DD-PBE0 on HSE06 geometries gives a Cl–Si defect pair (Cl_{O}–Si_{Al}) in alpha-Al2O3 in #167 (charge +1, spin 1/2, about C1 symmetry, nucleus: Si with 3 O at 1.68 to 1.73 Å and 1 Cl at 2.38 Å, part of the defect and with the most spin) (remark: this charge is never the stable one) a net spin within the atom's Voronoi cell of 0.524 electrons.
LAK on r2SCAN geometries gives an O atom (bonded to 2 In and 1 Zn; 1.66 Å from the defect) at interstitial H (charge +1; as a hydroxyl; nearest metals Zn at 2.3 Å, Zn at 2.4 Å, In at 2.7 Å, Zn at 2.9 Å and Zn at 3.2 Å) in amorphous In-Zn-O with In:Zn = 1:3 (remark: such values missed their lab check; a learned potential made the glass; includes a lasting rearrangement of the glass) a ¹⁷O quadrupole coupling constant (C_Q) of 2.54 MHz.
transition-state theory with Eckart tunneling on ωB97M-V//ωB97X-D3(BJ) gives the gas-phase reaction Hf(CH3O)(MeCp)2(CH3) + SiH(NH2)3 → HfH(CH3O)(MeCp)(CH3) + Si(NH2)3(cyclo[C(CH3)CHCHCHCH]) (second reactant: a molecular model of a hydride on nitride; surface modeled: silicon nitride) (remark: not checked against measurements; another of the model's groups binds in the highest saddle, which may lie too low) a common logarithm of the high-pressure limiting rate coefficient in cm³ molecule⁻¹ s⁻¹ at 100 °C of -40.0, a common logarithm of the high-pressure limiting rate coefficient in cm³ molecule⁻¹ s⁻¹ at 200 °C of -35.2, a common logarithm of the high-pressure limiting rate coefficient in cm³ molecule⁻¹ s⁻¹ at 300 °C of -32.0 and a common logarithm of the high-pressure limiting rate coefficient in cm³ molecule⁻¹ s⁻¹ at 400 °C of -29.7.
RPBE//rev-vdW-DF2 predicts that HI adsorbed on Mo(110) precovered with 2.3 (Cp) per nm² (1.75 nm² cell) (remark: the same calculation in rev-vdW-DF2 missed its lab check on clean surfaces) has an adsorption energy ΔE_ads (exothermic negative) of 0.01 eV.
r2SCAN meta-GGA predicts that an O–Zn defect pair (O_{As}–Zn_{Ga}) in GaAs (charge 0, C3v symmetry, local vibrational mode: the 2nd highest of 2) (remark: may lie within the host's longitudinal optical band) has a harmonic frequency ω of 290 1/cm and an ω_harm (64-site cell, 1 k-point) of 287 1/cm.
harmonic transition-state theory on r2SCAN+rVV10//rev-vdW-DF2 gives the reaction Ni(iPr-dad)2* → Ni(iPr-dad)* + iPr-dad* on Ni/Si-terminated NiSi(111) precovered with 2.6 H per nm² (1.54 nm² cell, iPr-dad: 1,4-diisopropyl-1,4-diazabutadiene) (remark: the same calculation in rev-vdW-DF2 missed its lab check on clean surfaces' barriers; the layer rearranges into a higher form than its reference, and a lower one may exist; DFT didn't follow the whole path; the saddle is mainly another motion than the bond's breaking; may be too fast, as any rise to the separated fragments isn't counted) a log10 k_f(200 °C) in s⁻¹ of 3.2, a log10 k_f(300 °C) in s⁻¹ of 4.7 and a log10 k_f(400 °C) in s⁻¹ of 5.8.
DFT (PBEsol) gives interstitial Na diffusion in wurtzite BeO (path: the lowest for long-range travel within one plane, charge +1) (remark: not checked against measurements) a migration barrier of 0.47 eV, a volume of migration, defined as +∂E_m/∂p of 0.1 Å3, a strain derivative of the migration barrier for biaxial strain in the (001) plane (tensile positive) of 94 meV/% and a dE_m/dε (uniaxial stress ∥ [100], tensile ε > 0) of 35 meV/%.
r2SCAN meta-GGA predicts that a Ga atom (bonded to 5 O; 3.65 Å from the defect) at an O vacancy holding two H (charge 0; as two H on metals; the missing O was bonded to 1 In, 2 Ga and 1 Zn; nearest metals Ga at 2.0 Å, Ga at 2.2 Å, In at 2.3 Å, Zn at 2.8 Å and Ga at 3.4 Å) in amorphous 2:3:1 indium-gallium-zinc oxide (remark: such values missed their lab check; a learned potential made the glass) has a C_Q(⁷¹Ga) of 9.9 MHz and an electric-field-gradient (EFG) asymmetry η of 0.51.
B3LYP-D4/C-PCM predicts that the intermediate in the aqueous cleavage of the Ge-H bond of GeH2(GeH3)-H (a cluster model of germanium) by OH⁻ with N(CH3)4⁺ (3 further explicit waters, etchant at 1 mol/L, its parts already together, direct path with no adduct; at this point: with the bond broken and a new group on the center) has an interatomic distance r(Ge-H) for the bond to the departing group of 3.537 Å, a length of the new Ge-O bond of 1.822 Å and an entering group–reaction centre–leaving group bond angle of 38 °.
all-electron r2SCAN ΔSCF on r2SCAN+rVV10 geometries gives an O atom (bonded to C; one of 6 alike) of gaseous hexacarbonylchromium (Cr(CO)6) (molecule in vacuo) a XPS chemical shift of O 1s vs. O bonded to 2 H in H2O(g) of -0.02 eV.
PBEsol on r2SCAN geometries gives an Ir-for-Al substitution (Ir_{Al}) in V2AlC in #194 (remark: not checked against measurements) a defect formation energy of dissolved Ir, chemical potentials fixed by bulk Ir and bulk Al of 0.05 eV.
DD-PBE0 on HSE06 geometries predicts that an Os-for-In substitution (Os_{In}) in c-In2O3 (charge +3, spin 1, on the In site with 6 O at a mean 2.19 Å, about C2 symmetry, nucleus: In with 6 O at 2.08 to 2.43 Å, 3.43 Å from the atom with the most spin, mean of 2 alike) (remark: the sign means little, as η is near 1) has a ¹¹⁵In nuclear quadrupole coupling constant of -64.3 MHz.